GaAlAs₂:C (P-4m2, 12.5% of Al sites, [C] = 1.4×10²¹ cm⁻³) (long-range-ordered alloy, regularly spaced neutral dopants, constrained to the pristine r2SCAN cell, no SO coupling) was studied in TASK on r2SCAN geometries (remark: not checked against measurements), where its conduction electron group velocity as a fraction of the undoped band's at the filling level for one electron per dopant atom, corrected for folding by the dopant superlattice equals 0.92, its fraction of spectral weight remaining in the unfolded conduction band at the one-electron-per-dopant filling level equals 69 %, its C-projected weight of the conduction band at the E_F expected for one electron per dopant equals 8.6 % and its contribution of the replaced host atom to the conduction band before doping, at the Fermi level for one electron per dopant equals 1.0 %.

Within LAK on r2SCAN geometries, BP (F-43m) with Ge on 6.25% of the B sites (2.7×10²¹ cm⁻³) (periodic array of neutral dopants, at the undoped r2SCAN lattice, no spin-orbit coupling) (remark: not checked against measurements) is found to have a relative band velocity at E_F (doped/undoped, with the dopant-array band-folding correction) of 1.02, a spectral weight retained by the unfolded band at E_F of 88 %, a fraction of the band's weight on germanium at the Fermi surface of 8.1 % and a contribution of the replaced host atom to the band at the Fermi surface before doping of 2.3 %.

Hf-doped α-Ga₂O₃ (R-3c) with 6.25% of the Ga sites substituted (2.6×10²¹ cm⁻³) (periodic dopants in the neutral charge state, lattice vectors of the r2SCAN-relaxed undoped host, spin-orbit effects omitted) was studied in LAK on r2SCAN geometries (remark: not checked against measurements), where its relative band velocity at E_F (doped/undoped, with the dopant-array band-folding correction) equals 0.91, its spectral weight retained by the unfolded band at E_F equals 87 %, its fraction of the band's weight on hafnium at the Fermi surface equals 6.5 % and its contribution of the replaced host atom to the band at the Fermi surface before doping equals 3.3 %.

Within r2SCAN, ZnTe (space group F-43m) doped with 2.8×10²⁰ cm⁻³ N occupying 1.56% of the Te sublattice (periodic doping, neutral charge state, lattice vectors held at pristine r2SCAN+rVV10 values, SOC off) (remark: not checked against measurements) is found to have a relative band velocity at E_F (doped/undoped, with the dopant-array band-folding correction) of 0.96, a spectral weight retained by the unfolded band at E_F of 96 %, a fraction of the band's weight on nitrogen at the Fermi surface of 0.7 % and a contribution of the replaced host atom to the band at the Fermi surface before doping of 1.3 %.